DFT results

Within PBE, ZrO2 [#60] is found to have an a-axis lattice constant of 4.990 Å, a unit-cell parameter b of 5.802 Å and a c-axis lattice parameter of 5.274 Å.